compound & symmetry & theory & Debye temperature from elastic wave velocities [K] \\
\hline
BeZnS2 & P-4m2 & GGA-PBE & 471.6 \\
TiVC2 & P4/mmm & GGA-PBEsol & 982.9 \\
SnGeO4 & Cmmm & GGA-PBEsol & 600.4 \\
CsNa3Cl4 & Pm-3m & GGA-PBEsol & 216.1 \\